DFT results

- tetragonal PdCoSc2 (No. 123): rMS-RPBEl magnetization M 0.20 μB per atom
- γ′-Co4N, +2% uniaxial strain along [111], other dimensions held: PBEsol magnetization M 1.25 μB per atom
- MgMn3SeSTe2 (Pm): HSE06 (remark: not the ground state) magnetization M 1.88 μB per atom
- BaFeSeO6 (P312), on the lattice of BaFeTeO6: r2SCAN+rVV10 (remark: doubtful) magnetization M 0.22 μB per atom
- Ni4LiCu (P2/m): r2SCAN+rVV10 magnetization M 0.40 μB per atom
- tau-AlMn (No. 123), -2.4% biaxial strain in the (110) plane: PBEsol magnetization M 1.10 μB per atom
- tetragonal GaNi2Pt (No. 119): PBEsol magnetization M 0.03 μB per atom
- NiGaO3 (P63/mmc): HSE06 magnetization M 0.20 μB per atom
- tetragonal MnNa2I5Br (No. 107): r2SCAN magnetization M 0.34 μB per atom
- trigonal TiCrSi3C5 (No. 156), -1% biaxial strain in the (0001) plane: r2SCAN+rVV10 magnetization M 0.20 μB per atom
- monoclinic CrLi2OF5 (No. 8): AM05 magnetization M 0.11 μB per atom
- tetragonal AgIrCo (No. 107), on the lattice of CoNiAg: WC magnetization M 0.43 μB per atom
- FeIr5 (Cmmm), -1.2% uniaxial strain along [100]: r2SCAN magnetization M 0.00 μB per atom
- NaLaVO4 (P4/nmm), -2.25% uniaxial strain along [001], other dimensions held: r2SCAN (remark: not the ground state) magnetization M 0.14 μB per atom
- MgCo5 (P-62m): PBEsol+SOC magnetization M 1.20 μB per atom
- tetragonal AgNi3Co2 (No. 123), +1.5% biaxial strain in the (001) plane, other dimensions held: LDA magnetization M 0.92 μB per atom
- cubic AgNi7 (No. 225): r2SCAN magnetization M 0.61 μB per atom
- Gd3GaO6 (Cm): PBEsol magnetization M 2.10 μB per atom
- tetragonal Zn3MnTe4 (No. 111): LDA magnetization M 0.00 μB per atom
- Rb4RuO4 (C2/m), +2.25% shear strain between [100] and [010]: r2SCAN+D3(BJ)-ATM magnetization M 0.22 μB per atom
- trigonal CrSeTe (No. 156): PBEsol+SOC magnetization M 0.80 μB per atom
- tetragonal AuCoSr4 (No. 123): LDA magnetization M 0.00 μB per atom
- monoclinic NiCo2Pt6Mg3 (No. 12): HSE06 (remark: doubtful: the cell isn't fully relaxed) magnetization M 0.55 μB per atom
- MgMnPt2 (Pmmm), +2.25% uniaxial strain along [110]: OFR2 magnetization M 0.00 μB per atom